DFT results

- GeSiO4 [P21/c, no. 14]: DFT-PBE lattice constant a 5.169 Å, lattice constant b 4.370 Å, lattice constant c 5.168 Å, density 5.143 g/cm³, mean distance to the nearest neighbour 1.796 Å, β of the conventional cell 114.3 °
- Al10MoW [P312, no. 149], neutral Al vacancy (site 3 of 5), 48-atom supercell, referenced to the pure elements: DFT-PBE (remark: doubtful: it includes the strain energy of another functional's geometry) formation energy 1.89 eV
- AlGa4Sb5(100) surface [Imm2, no. 44], d_slab = 8.8 Å: PET-OMat-S (machine-learned potential) surface energy 0.47 J/m2
- SnGeS2, freestanding sheet: DFT (LDA) ionization energy 5.09 eV
- SnMgGeSiN4 [P1, no. 1]: DFT-PBE density 4.817 g/cm³, mean distance to the nearest neighbour 1.903 Å, lattice constant a 5.481 Å, lattice constant b 5.487 Å, lattice constant c 6.873 Å, mean distance from Mg to its 4 nearest neighbours 2.158 Å
- Cd3S2Te [P3m1], neutral Te vacancy, under -3% of biaxial strain in the (0001) plane (on the ordered crystal's own axes), 24-atom cell: DFT (LDA) mean outward shift of the defect site's first shell of neighbours -0.325 Å, largest shift of a host atom 0.649 Å
- VW [Cmmm], (100) surface, 9.3 Å film: DFT-PBE mean distance to the nearest neighbour 2.596 Å, distance between the film's outermost nuclei 7.496 Å, shortest distance between two atoms 2.565 Å
- TiP-type zirconium monoarsenide(11-20) surface, d_slab = 5.7 Å: DFT-r2SCAN density of states within about 0.2 eV of the Fermi level 0.444 states/eV per atom